DFT results

orthorhombic hafnium oxide [Pca2<sub>1</sub>], Ti substituting for Hf complexed with interstitial O (Ti<sub>Hf</sub>–O<sub>i</sub>), charge -1, spin 1/2, about C1 symmetry, nucleus: Hf with 7 O at 2.06 to 2.23 Å, 2.06 Å from the atom with the most spin by DD-PBE0 on HSE06 geometries (remark: this charge is never the stable one; the electron may be partly the host's own; the isotropic part lacks core polarization) -> ¹⁷⁷Hf isotropic hyperfine parameter a<sub>iso</sub> -9.46 MHz, axial part (A∥ − A<sub>iso</sub>)/2 of the ¹⁷⁷Hf hyperfine tensor -0.40 MHz